CrAsTe3 in C2/m; r2SCAN+rVV10; formation enthalpy: -0.24 eV per atom
Al$_{2}$Be$_{2}$MgN$_{4}$ in No. 164; DFT (PBEsol); V/N: 8.9 A^3/atom